Calculated properties

formula	space group	method	remark	result	observed
trigonal AgMoTeO<sub>6</sub>	P-31c	r2SCAN meta-GGA	-	gap slope with pressure -9.0 meV/GPa; computed gap slope with log volume 0.51 eV; computed least direct gap slope with log volume 0.38 eV; log moment slope with log volume -0.08; hydrostatic bulk modulus 56.8 GPa	-
Zr8C4N3	C2/m	r2SCAN meta-GGA	-	interband ε2 (3 eV) 8.9; interband ε2 (5 eV) 8.8	-
tetragonal SrZnSbH	P4/nmm	r2SCAN meta-GGA	-	permittivity at 633 nm (ε1) 15; permittivity at 633 nm (ε2) 0.18	-
tetragonal intermetallic SrMgIrZn<sub>2</sub>	P4/mmm	r2SCAN meta-GGA	-	permittivity at 633 nm (ε1) 5.0; permittivity at 633 nm (ε2) 6.4	-
Sr2YPd4Ge3	P-4m2	r2SCAN meta-GGA	metallic, and in good metals electrons carry most of the heat	bulk over shear modulus 2.90; longitudinal sound speed 4.18 km/s; transverse sound speed 2.03 km/s; mean sound speed 2.28 km/s; Debye temperature 246 K; minimum lattice thermal conductivity 0.60 W/(m K)	-
trigonal RbAl(SeO<sub>4</sub>)<sub>2</sub>	P-3	r2SCAN meta-GGA	-	hole mass (in the ab plane) 4.5 m_e; hole mass (along c) 3.2 m_e	-
monoclinic C<sub>14</sub>H<sub>10</sub>Cl<sub>4</sub>Fe<sub>2</sub>N<sub>8</sub>	P2<sub>1</sub>/c	r2SCAN+rVV10	-	mean Bader basin volume (Fe) 10.7 Å³; mean Bader basin volume (C) 9.0 Å³; mean Bader basin volume (N) 13.3 Å³; mean Bader basin volume (H) 5.1 Å³; mean Bader basin volume (Cl) 29.1 Å³	-
rhombohedral nickel silver silicide (Ni<sub>2</sub>AgSi<sub>4</sub>)	R-3m	r2SCAN meta-GGA	-	computed band gap 0.00 eV	-
monoclinic europium tungsten oxide (Eu<sub>2</sub>W<sub>3</sub>O<sub>12</sub>)	C2/c	r2SCAN meta-GGA	-	shear modulus 34.2 GPa; Young's modulus 88.5 GPa; Poisson ratio 0.29; density 7.32 g/cm³; hydrostatic bulk modulus 70.8 GPa; universal anisotropy index 0.61	density = 7440 kg/m³, or 7.44 g/cm³
monoclinic scandium hafnium titanium nitride (Sc<sub>3</sub>HfTi<sub>2</sub>N<sub>6</sub>)	C2/m	r2SCAN meta-GGA	-	volume 10.7 Å³/atom	-
orthorhombic intermetallic Ba<sub>3</sub>AgAu	Pnma	r2SCAN meta-GGA	-	states at Fermi level with spin-orbit coupling 0.76 per eV per atom	-
NaInAs2O7	C2/c	HSE06 hybrid DFT	-	computed band gap 4.63 eV	-
orthorhombic NH<sub>4</sub>Sn(HPO<sub>4</sub>)F	Pnma	r2SCAN+rVV10	-	nearest neighbours (H–O) 1.01 Å; nearest neighbours (N–H) 1.02 Å; nearest neighbours (P–O) 1.52 Å; nearest neighbours (H–F) 1.74 Å; nearest neighbours (Sn–F) 2.06 Å	-
α-Mg<sub>2</sub>C<sub>3</sub>	-	r2SCAN meta-GGA	-	mean electron effective mass 0.56 m_e	-
monoclinic CsInP<sub>2</sub>O<sub>7</sub>	P2<sub>1</sub>/c	HSE06 hybrid DFT	-	computed least direct gap 6.11 eV; computed band gap with spin-orbit coupling 5.99 eV	-
V5C2	C2/c	r2SCAN meta-GGA	-	states at the Fermi level per eV per atom of its element (V 3d) 0.50; states at the Fermi level per eV per atom of its element (C 2p) 0.047	-